Computed values

CaLaSbBr2 (P21/m) was studied in PBE, where its theoretical least direct gap equals 1.17 eV. SrHfTeO6 (P312) was studied in HSE06, where its theoretical least direct gap equals 4.75 eV.